Crystal  Symmetry  Theory  Conduction-band effective mass [mₑ]
KAg4F7  Cm  DFT (r2SCAN)  10.00
NpI2F  R3m  r²SCAN+rVV10  7.50
Cs5KF6  C2/m, monoclinic  DFT (r2SCAN)  0.45
Sn4GeTe4Se  R3m  r²SCAN+rVV10  0.21
C24H26N4S2  P-1, triclinic  r²SCAN+rVV10  4.50
LiNiCl4  P-1, triclinic  r²SCAN+U+rVV10  2.70
LiSc2Cl6  R3  DFT (r2SCAN)  6.00
ordered Ba2AuAs0.5P0.5  P2/m, monoclinic  r²SCAN+rVV10  0.36
Sr2PbSnSe4  P2/m, monoclinic  r²SCAN+rVV10  0.26
ordered Cs0.5K0.5MgP  P4mm, tetragonal  r²SCAN+rVV10  0.31
FeGeSbO6  P42nm, tetragonal  r²SCAN+U  4.90
K3Y3PuS8  R-3m, rhombohedral  r²SCAN+rVV10  9.70
Bi2GeTe4  R-3m, rhombohedral  r²SCAN+rVV10  0.18
Co5O8  C2, monoclinic  r²SCAN+U  3.70
CaTcO4Br  C2/m, monoclinic  DFT (r2SCAN)  5.10
La4Al6O15  C2/c, monoclinic  DFT (r2SCAN)  0.63